DFT results

## wurtzite cadmium sulfide [No. 186], Br incorporated on the S sublattice (Br_{S})
r2SCAN+rVV10 results
net atomic charge of Br from Bader analysis, defect charge state +1: -0.57 e